At the r²SCAN+rVV10 level, wurtzite AlN with In on 8.33% of the cation sites ((0001) film at +3% biaxial strain, one quasi-random Al44In4N48 cell, single domain) (remark: not checked against measurements) shows a 33 component of the piezoelectric stress tensor e of 2.04 C/m2, a 31 component of the piezoelectric stress tensor e of -0.43 C/m2, a 15 component of the piezoelectric stress tensor e of -0.14 C/m2 and an effective e$_{31}$ of a clamped film of -1.17 C/m2.

At the r²SCAN+rVV10 level, polar orthorhombic (Pca21) ZrO2 with Ga on 6.25% of the cation sites and compensating vacancies on 1.56% of the O sites ((001) film at +3% biaxial strain, one quasi-random Zr30Ga2O63 cell, single domain, axis 1 the long one and 3 along the polarization as counted from fluorite) (remark: not checked against measurements; the polar phase is strongly distorted) shows a 33 component of the piezoelectric stress tensor e of -2.15 C/m2, a 31 component of the piezoelectric stress tensor e of -2.96 C/m2, a 32 component of the piezoelectric stress tensor e of -2.08 C/m2, a 15 component of the piezoelectric stress tensor e of -0.56 C/m2 and a 24 component of the piezoelectric stress tensor e of 0.67 C/m2.

According to LDA, wurtzite Al0.75Sc0.25N with B on 8.33% of the cation sites ((0001) film at +1% biaxial strain, one quasi-random Al32Sc12B4N48 cell, single domain) (remark: not checked against measurements) has a 33 component of the piezoelectric stress tensor e of 2.87 C/m2, a 31 component of the piezoelectric stress tensor e of -0.60 C/m2, a 15 component of the piezoelectric stress tensor e of -0.20 C/m2 and an effective e$_{31}$ of a clamped film of -2.40 C/m2.

At the PBEsol level, wurtzite GaN with 16.7% B on the cation sublattice ((0001) film at +2% biaxial strain, one quasi-random Ga40B8N48 cell, single domain) (remark: not checked against measurements) shows a 33 component of the piezoelectric stress tensor e of 0.97 C/m2, a 31 component of the piezoelectric stress tensor e of -0.05 C/m2, a 15 component of the piezoelectric stress tensor e of -0.07 C/m2 and an effective e$_{31}$ of a clamped film of -0.27 C/m2.

At the HSE06 level, wurtzite AlN with Dy on 8.33% of the cation sites (stress-free, one quasi-random Al44Dy4N48 cell, single domain) (remark: not checked against measurements) shows a 33 component of the piezoelectric stress tensor e of 1.68 C/m2, a 31 component of the piezoelectric stress tensor e of -0.65 C/m2, a 15 component of the piezoelectric stress tensor e of -0.33 C/m2 and an effective e$_{31}$ of a clamped film of -1.25 C/m2.

According to HSE06, wurtzite Al$_{0.67}$Sc$_{0.33}$N with Zn on 4.17% of the cation sites and O on 4.17% of the anion sites (stress-free, one quasi-random Al30Sc16Zn2N46O2 cell, single domain) (remark: not checked against measurements) has a 33 component of the piezoelectric stress tensor e of 2.91 C/m2, a 31 component of the piezoelectric stress tensor e of -0.73 C/m2, a 15 component of the piezoelectric stress tensor e of -0.22 C/m2 and an effective e$_{31}$ of a clamped film of -2.77 C/m2.

At the PBEsol level, Al-doped, O-deficient Pca2_1 HfO$_2$ with Al on 6.25% of cation sites and O vacancies on 1.56% (charge-compensating) plus 3.12% (uncompensated) of the O sites (stress-free, one quasi-random Hf30Al2O61 cell, single domain, axis 1 the long one and 3 along the polarization as counted from fluorite) (remark: not checked against measurements) shows a 33 component of the piezoelectric stress tensor e of -1.13 C/m2, a 31 component of the piezoelectric stress tensor e of -1.08 C/m2, a 32 component of the piezoelectric stress tensor e of -1.07 C/m2, a 15 component of the piezoelectric stress tensor e of -0.15 C/m2 and a 24 component of the piezoelectric stress tensor e of 0.86 C/m2.

According to PBEsol, antimony-doped ZrO$_2$ in the polar Pca2_1 phase, Sb on 6.25% of cation sites with compensating V_O on 1.56% of O sites (stress-free, one quasi-random Zr30Sb2O63 cell, single domain, axis 1 the long one and 3 along the polarization as counted from fluorite) (remark: not checked against measurements) has a 33 component of the piezoelectric stress tensor e of -1.33 C/m2, a 31 component of the piezoelectric stress tensor e of -1.49 C/m2, a 32 component of the piezoelectric stress tensor e of -1.65 C/m2, a 15 component of the piezoelectric stress tensor e of -0.28 C/m2 and a 24 component of the piezoelectric stress tensor e of 0.73 C/m2.

At the LDA level, scandium-doped ZrO$_2$ in the polar Pca2_1 phase, Sc on 6.25% of cation sites with compensating V_O on 1.56% of O sites ((001) film at +1% biaxial strain, one quasi-random Zr30Sc2O63 cell, single domain, axis 1 the long one and 3 along the polarization as counted from fluorite) (remark: not checked against measurements) shows a 33 component of the piezoelectric stress tensor e of -1.84 C/m2, a 31 component of the piezoelectric stress tensor e of -1.35 C/m2, a 32 component of the piezoelectric stress tensor e of -1.60 C/m2, a 15 component of the piezoelectric stress tensor e of -0.24 C/m2 and a 24 component of the piezoelectric stress tensor e of 0.69 C/m2.

At the PBEsol level, polar orthorhombic (Pca21) ZrO2 with Sc on 3.12% of the cation sites and F on 1.56% of the anion sites (stress-free, one quasi-random Zr31ScO63F cell, single domain, axis 1 the long one and 3 along the polarization as counted from fluorite) (remark: not checked against measurements) shows a 33 component of the piezoelectric stress tensor e of -1.48 C/m2, a 31 component of the piezoelectric stress tensor e of -1.54 C/m2, a 32 component of the piezoelectric stress tensor e of -1.76 C/m2, a 15 component of the piezoelectric stress tensor e of -0.27 C/m2 and a 24 component of the piezoelectric stress tensor e of 0.74 C/m2.

According to r²SCAN+rVV10, wurtzite AlN with Y on 8.33% of the cation sites, with the dopants filling whole columns along c (stress-free, Al44Y4N48 cell, single domain) (remark: not checked against measurements) has a 33 component of the piezoelectric stress tensor e of 1.53 C/m2, a 31 component of the piezoelectric stress tensor e of -0.62 C/m2, a 15 component of the piezoelectric stress tensor e of -0.38 C/m2 and an effective e$_{31}$ of a clamped film of -1.09 C/m2.

According to HSE06, polar orthorhombic (Pca21) HfO2 with Y on 12.5% of the cation sites, Ce on 6.25% of the cation sites and compensating vacancies on 3.12% of the O sites (stress-free, one quasi-random Hf26Y4Ce2O62 cell, single domain, axis 1 the long one and 3 along the polarization as counted from fluorite) (remark: not checked against measurements; the polar phase is strongly distorted) has a 33 component of the piezoelectric stress tensor e of -0.47 C/m2, a 31 component of the piezoelectric stress tensor e of -0.01 C/m2, a 32 component of the piezoelectric stress tensor e of -0.64 C/m2, a 15 component of the piezoelectric stress tensor e of 0.12 C/m2 and a 24 component of the piezoelectric stress tensor e of 0.58 C/m2.

According to r²SCAN+rVV10, magnesium-doped wurtzite ZnO (50% of cation sites) with dopants only in alternate basal planes (stress-free, Zn24Mg24O48 cell, single domain) (remark: not checked against measurements) has a 33 component of the piezoelectric stress tensor e of 1.56 C/m2, a 31 component of the piezoelectric stress tensor e of -0.63 C/m2, a 15 component of the piezoelectric stress tensor e of -0.46 C/m2 and an effective e$_{31}$ of a clamped film of -1.56 C/m2.

According to PBEsol, wurtzite AlN with B on 16.7% of the cation sites ((0001) film at +3% biaxial strain, one quasi-random Al40B8N48 cell, single domain) (remark: not checked against measurements) has a 33 component of the piezoelectric stress tensor e of 2.38 C/m2, a 31 component of the piezoelectric stress tensor e of -0.16 C/m2, a 15 component of the piezoelectric stress tensor e of 0.02 C/m2 and an effective e$_{31}$ of a clamped film of -1.02 C/m2.

At the HSE06 level, AlN (wurtzite), Si content 18.8% of cation sites, compensating cation vacancies 6.25% of cation sites (stress-free, one quasi-random Al36Si9N48 cell, single domain) (remark: not checked against measurements) shows a 33 component of the piezoelectric stress tensor e of 1.53 C/m2, a 31 component of the piezoelectric stress tensor e of -0.60 C/m2, a 15 component of the piezoelectric stress tensor e of -0.30 C/m2 and an effective e$_{31}$ of a clamped film of -1.04 C/m2.

At the r²SCAN level, magnesium-doped ZrO$_2$ in the polar Pca2_1 phase, Mg on 3.12% of cation sites with compensating V_O on 1.56% of O sites ((111) film at -2% biaxial strain, one quasi-random Zr31MgO63 cell, single domain, axis 1 the long one and 3 along the polarization as counted from fluorite) (remark: not checked against measurements) shows a 33 component of the piezoelectric stress tensor e of -1.80 C/m2, a 31 component of the piezoelectric stress tensor e of -1.34 C/m2, a 32 component of the piezoelectric stress tensor e of -1.95 C/m2, a 15 component of the piezoelectric stress tensor e of -0.22 C/m2 and a 24 component of the piezoelectric stress tensor e of 0.75 C/m2.

At the LDA level, wurtzite GaN with Ca on 16.7% of the cation sites and Hf on 16.7% of the cation sites ((0001) film at -2% biaxial strain, one quasi-random Ga32Ca8Hf8N48 cell, single domain) (remark: not checked against measurements) shows a 33 component of the piezoelectric stress tensor e of 0.92 C/m2, a 31 component of the piezoelectric stress tensor e of -0.70 C/m2, a 15 component of the piezoelectric stress tensor e of -0.47 C/m2 and an effective e$_{31}$ of a clamped film of -1.13 C/m2.

At the LDA level, wurtzite GaN with 41.7% Sc on the cation sublattice (stress-free, one quasi-random Ga28Sc20N48 cell, single domain) (remark: not checked against measurements) shows a 33 component of the piezoelectric stress tensor e of 2.11 C/m2, a 31 component of the piezoelectric stress tensor e of -0.61 C/m2, a 15 component of the piezoelectric stress tensor e of -0.26 C/m2 and an effective e$_{31}$ of a clamped film of -2.06 C/m2.

According to r²SCAN+rVV10, wurtzite Al0.75Sc0.25N with La on 8.33% of the cation sites ((0001) film at +1% biaxial strain, one quasi-random Al32Sc12La4N48 cell, single domain) (remark: not checked against measurements) has a 33 component of the piezoelectric stress tensor e of 2.48 C/m2, a 31 component of the piezoelectric stress tensor e of -0.62 C/m2, a 15 component of the piezoelectric stress tensor e of -0.37 C/m2 and an effective e$_{31}$ of a clamped film of -1.96 C/m2.

According to PBEsol, wurtzite GaN with As on 8.33% of the anion sites (stress-free, Ga48N44As4 cell, single domain) (remark: not checked against measurements) has a 33 component of the piezoelectric stress tensor e of 0.74 C/m2, a 31 component of the piezoelectric stress tensor e of -0.33 C/m2, a 15 component of the piezoelectric stress tensor e of -0.23 C/m2 and an effective e$_{31}$ of a clamped film of -0.51 C/m2.

At the r²SCAN+rVV10 level, wurtzite AlN with 4.17% La on the cation sublattice (stress-free, one quasi-random Al46La2N48 cell, single domain) (remark: not checked against measurements) shows a 33 component of the piezoelectric stress tensor e of 1.55 C/m2, a 31 component of the piezoelectric stress tensor e of -0.58 C/m2, a 15 component of the piezoelectric stress tensor e of -0.42 C/m2 and an effective e$_{31}$ of a clamped film of -1.05 C/m2.

At the PBEsol level, calcium-doped Hf$_{0.5}$Zr$_{0.5}$O$_2$ in the polar Pca2_1 phase, Ca on 3.12% of cation sites with compensating V_O on 1.56% of O sites ((111) film at +1% biaxial strain, one quasi-random Zr16Hf15CaO63 cell, single domain, axis 1 the long one and 3 along the polarization as counted from fluorite) (remark: not checked against measurements) shows a 33 component of the piezoelectric stress tensor e of -1.17 C/m2, a 31 component of the piezoelectric stress tensor e of -1.48 C/m2, a 32 component of the piezoelectric stress tensor e of -1.53 C/m2, a 15 component of the piezoelectric stress tensor e of -0.25 C/m2 and a 24 component of the piezoelectric stress tensor e of 0.70 C/m2.

According to r²SCAN, wurtzite AlN with 50% Sc on the cation sublattice ((0001) film at +2% biaxial strain, one quasi-random Al24Sc24N48 cell, single domain) (remark: not checked against measurements) has a 33 component of the piezoelectric stress tensor e of 4.61 C/m2, a 31 component of the piezoelectric stress tensor e of -0.90 C/m2, a 15 component of the piezoelectric stress tensor e of -0.03 C/m2 and an effective e$_{31}$ of a clamped film of -6.46 C/m2.

According to r²SCAN, Hf$_{0.5}$Zr$_{0.5}$O$_2$ in the polar orthorhombic Pca2_1 structure with La replacing 3.12% and Ga replacing 3.12% of the cations, charge-balanced by vacancies on 1.56% of the O sites (stress-free, one quasi-random Hf15Zr15LaGaO63 cell, single domain, axis 1 the long one and 3 along the polarization as counted from fluorite) (remark: not checked against measurements) has a 33 component of the piezoelectric stress tensor e of -1.46 C/m2, a 31 component of the piezoelectric stress tensor e of -1.65 C/m2, a 32 component of the piezoelectric stress tensor e of -1.71 C/m2, a 15 component of the piezoelectric stress tensor e of -0.23 C/m2 and a 24 component of the piezoelectric stress tensor e of 0.55 C/m2.

At the PBEsol level, wurtzite Al0.67Sc0.33N with Ga on 8.33% of the cation sites ((0001) film at +2% biaxial strain, one quasi-random Al28Sc16Ga4N48 cell, single domain) (remark: not checked against measurements) shows a 33 component of the piezoelectric stress tensor e of 3.47 C/m2, a 31 component of the piezoelectric stress tensor e of -0.75 C/m2, a 15 component of the piezoelectric stress tensor e of -0.14 C/m2 and an effective e$_{31}$ of a clamped film of -3.86 C/m2.

According to HSE06, wurtzite AlN with 8.33% of the anions replaced by As (stress-free, Al48N44As4 cell, single domain) (remark: not checked against measurements) has a 33 component of the piezoelectric stress tensor e of 1.40 C/m2, a 31 component of the piezoelectric stress tensor e of -0.45 C/m2, a 15 component of the piezoelectric stress tensor e of -0.29 C/m2 and an effective e$_{31}$ of a clamped film of -0.82 C/m2.

According to LDA, wurtzite Al$_{0.75}$Sc$_{0.25}$N with 8.33% Ga on the cation sublattice ((0001) film at +2% biaxial strain, one quasi-random Al32Sc12Ga4N48 cell, single domain) (remark: not checked against measurements) has a 33 component of the piezoelectric stress tensor e of 3.05 C/m2, a 31 component of the piezoelectric stress tensor e of -0.71 C/m2, a 15 component of the piezoelectric stress tensor e of -0.18 C/m2 and an effective e$_{31}$ of a clamped film of -2.84 C/m2.

At the LDA level, polar o-ZrO$_2$ co-doped on the cation sublattice with Lu (12.5%) and Ta (12.5%) (stress-free, one quasi-random Zr24Lu4Ta4O64 cell, single domain, axis 1 the long one and 3 along the polarization as counted from fluorite) (remark: not checked against measurements) shows a 33 component of the piezoelectric stress tensor e of -1.72 C/m2, a 31 component of the piezoelectric stress tensor e of -1.35 C/m2, a 32 component of the piezoelectric stress tensor e of -1.58 C/m2, a 15 component of the piezoelectric stress tensor e of -0.20 C/m2 and a 24 component of the piezoelectric stress tensor e of 0.79 C/m2.

According to r²SCAN, wurtzite Ga$_{0.75}$Sc$_{0.25}$N with 16.7% B on the cation sublattice (stress-free, one quasi-random Ga28Sc12B8N48 cell, single domain) (remark: not checked against measurements) has a 33 component of the piezoelectric stress tensor e of 1.42 C/m2, a 31 component of the piezoelectric stress tensor e of -0.54 C/m2, a 15 component of the piezoelectric stress tensor e of -0.18 C/m2 and an effective e$_{31}$ of a clamped film of -1.19 C/m2.

According to HSE06, gadolinium-doped ZrO$_2$ in the polar Pca2_1 phase, Gd on 6.25% of cation sites with compensating V_O on 1.56% of O sites (stress-free, one quasi-random Zr30Gd2O63 cell, single domain, axis 1 the long one and 3 along the polarization as counted from fluorite) (remark: not checked against measurements) has a 33 component of the piezoelectric stress tensor e of -0.86 C/m2, a 31 component of the piezoelectric stress tensor e of -1.10 C/m2, a 32 component of the piezoelectric stress tensor e of -1.47 C/m2, a 15 component of the piezoelectric stress tensor e of -0.10 C/m2 and a 24 component of the piezoelectric stress tensor e of 0.76 C/m2.

At the HSE06 level, beryllium-doped Hf$_{0.5}$Zr$_{0.5}$O$_2$ in the polar Pca2_1 phase, Be on 6.25% of cation sites with compensating V_O on 3.12% of O sites (stress-free, one quasi-random Hf15Zr15Be2O62 cell, single domain, axis 1 the long one and 3 along the polarization as counted from fluorite) (remark: not checked against measurements) shows a 33 component of the piezoelectric stress tensor e of -0.56 C/m2, a 31 component of the piezoelectric stress tensor e of -1.18 C/m2, a 32 component of the piezoelectric stress tensor e of -0.94 C/m2, a 15 component of the piezoelectric stress tensor e of -0.07 C/m2 and a 24 component of the piezoelectric stress tensor e of 0.64 C/m2.

According to LDA, wurtzite AlN with Y on 33.3% of the cation sites ((0001) film at -3% biaxial strain, one quasi-random Al32Y16N48 cell, single domain) (remark: not checked against measurements) has a 33 component of the piezoelectric stress tensor e of 1.47 C/m2, a 31 component of the piezoelectric stress tensor e of -0.98 C/m2, a 15 component of the piezoelectric stress tensor e of -0.81 C/m2 and an effective e$_{31}$ of a clamped film of -1.73 C/m2.